Calculations on the band of the Ge-Cl stretch of Cl bonded to Ge (one mode per cell) at the reacting site before the step H(g) + Cl* → HCl(g) (at a surface Ge atom next to Ge) on Cl-covered Si(001)-2×1 (2.4 nm² cell) with r²SCAN+rVV10 yield an average length of the bonds undergoing the stretching vibration of 2.162 angstrom and a longitudinal Cartesian force constant between the bonded atoms of 12.9 eV/Å².
With PBE0-D3(BJ) on r²SCAN+rVV10 geometries, we obtain for the reaction Al-O + CH3OH → Al-OCH3 + H-O of one molecule with one Al-O bond in amorphous Al$_2$O$_3$ network (attack at the Al of one AlO5 unit, on a typical 1.91 Å bond whose leaving O is shared by 4 Al at 91°, 92° and 156° to it) (remark: not checked against measurements; a learned potential made the glass; other bonds change too; the search is unsure in glasses with a metal; includes a lasting rearrangement of the glass) a relative energy ΔE of the reactant complex (free gas + empty glass = 0) of 2.55 eV.
Calculations on ZrCl$_4$ adsorbed at the bare (110) facet of In$_{0.5}$Ga$_{0.5}$As (molecularly adsorbed at 0.69 per nm²) with r²SCAN+rVV10 (remark: the alloy is an ordered stand-in) yield an E$_{def}$,surf of 0.50 eV, an E$_{def}$(adsorbate) of 1.83 eV, an interaction energy (E$_{int}$) of the distorted fragments, adsorbate and surface of -3.65 eV, a nonlocal vdW term of the adsorption energy of -0.46 eV, an adsorption-induced change in zero-point energy of 0.01 eV and a highest harmonic vibrational frequency of the adsorbate of 396 cm^-1.
Calculations on an In atom (bonded to 5 O at 2.08 to 2.27 Å) in amorphous In-Ga-Zn oxide (In:Ga:Zn = 5:1:6) (defect-free, quenched sample 3) with r2SCAN (remark: such values missed their lab check, which had only other elements; a learned potential made the glass) yield a C_Q(¹¹⁵In) of 267 MHz and an EFG asymmetry parameter η of 0.21.
Calculations on the reaction Ru(Me-amd)2(CO)2* → Ru(Me-amd)2(CO)* + CO* on Ru(0001) (Me-amd: N,N'-dimethylacetamidinate) with harmonic transition-state theory on r²SCAN+rVV10//rev-vdW-DF2 (remark: the same calculation in rev-vdW-DF2 missed its lab check on barriers) yield a base-10 logarithm of the forward reaction rate constant in s⁻¹ at 200 °C of 7.1, a base-10 logarithm of the forward reaction rate constant in s⁻¹ at 300 °C of 8.0, a base-10 logarithm of the forward reaction rate constant in s⁻¹ at 400 °C of 8.7, a lg(k$_{rev}$/s⁻¹) at 300 °C, site-normalised, unit coverages of -3.7 and a log10 of the reactive sticking probability at 300 °C of 0.0.
With ωB97M-V/C-PCM//B3LYP-D4 with no outer waters, we obtain for the aqueous equilibrium [Al(H2O)6]³⁺ + C7H5O2⁻ ⇌ [Al(C7H5O2)(H2O)5]²⁺ + H2O (ligand, in any protonation state: benzoate) (remark: the same calculation in ωB97M-V/SMD missed its lab check) a base-10 logarithm of the binding constant K at 25 °C of 21.0.
Calculations on interstitial K in GeSi3 in P-4m2 (an ordered alloy, with the pure elements as reservoirs) with HSE06 (remark: a lower state may be missing; not checked against measurements) yield a formation energy (E$_F$ = E$_g$/2) of 3.96 eV, a stable charge state q at midgap E$_F$ of 1 e and an E$_f$(q = +1, E$_F$ = E$_{VBM}$) of 3.50 eV.
With rev-vdW-DF2//r²SCAN+rVV10, we obtain for WF6 adsorbed on bare α-MoO3(010) (coverage 0.77 per nm², intact) (remark: not checked against measurements) an adsorbate binding energy E$_b$ (more negative = stronger binding) of -0.22 eV.